{"formula": "clean Cu2O(111)", "case": "surface O atom (bonded to 3 Cu, and to Al of the adsorbate; 0.4 Å below the adsorbate-free surface's top heavy atom) beside reacted AlMe2(OiPr) (split into C4H10AlO (on Cu and O) and CH3 (on O)), adsorbed at a surface density of 0.81 × 10¹⁴ per cm²", "xc": "r2SCAN+rVV10", "remark": "another termination may be more stable; the surface is metastable, as it has a lower form; includes a rearrangement of the slab; other products may be lower", "shortest O-Cu bond distance [angstrom]": 1.86, "largest bonded O–Cu distance [angstrom]": 1.98, "surface–adsorbate O–Al bond length [angstrom]": 1.81}